Calculated properties

- trigonal Al2TaS6(11-21) surface (space group P-31m, #162): r2SCAN+D4 WF 6.31 eV